The [1-11]-oriented step edge on the (110) face of WSi<sub>2</sub> (tungsten silicide) (C11b structure, unreconstructed, monolayer-high step) was studied in r²SCAN+rVV10 on rescaled PBEsol geometries (remark: not checked against measurements; not resolved from the numerical error), where its step-step repulsion coefficient A (in an energy per length of A/w² for terraces of width w) equals -53 meV Å. The step along [-12-10] on the (10-10) surface of Ru [P63/mmc] (unreconstructed, one layer high) was studied in r²SCAN+rVV10 on rescaled PBEsol geometries (remark: not checked against measurements; run without spin, though a magnetic state lies lower; not resolved from the numerical error), where its step-step repulsion coefficient A (in an energy per length of A/w² for terraces of width w) equals 294 meV Å.